formula, symmetry, theory, result
orthorhombic CaCo2AlSi2 (calcium cobalt aluminum silicide), Cmcm, DFT (r2SCAN), bulk modulus 121 GPa
orthorhombic AuYBaTe2Se, Cmcm, r²SCAN+rVV10, density 7.08 g/cm³; energy above competing phases 39 meV/atom; cohesive energy 4.56 eV/atom
Fe3CrO6, Ia-3, r²SCAN+U, "gain of a non-collinear order over the lowest collinear one 4.9 meV per magnetic atom; gain of a non-collinear order with the crystal held 6.8 meV per magnetic atom; gain of a non-coplanar order over the lowest flat or collinear one 1.5 meV per magnetic atom; gain of the lowest order found, collinear or not, over the try's own 4.9 meV per magnetic atom; angle between the nearest spins that lie on no one line 144 °; net moment per magnetic atom with spins free to turn 0.00 μB"
monoclinic Co2FeRuS5 (cobalt iron ruthenium sulfide), C2/m, r²SCAN+rVV10, magnetic moment 0.00 μB/atom